Simulation summary

We ran r2SCAN+rVV10 on AuSnTe3 [R3m] and found that its enthalpy of formation is -0.11 eV/atom.

When Ba3Sn4Ge2 [Pnma] is calculated with r²SCAN, the mass density is 5.38 g/cc, the signed distance to the hull of all other phases (positive above) is 64 meV atom⁻¹ and the E_coh is 3.60 eV/atom.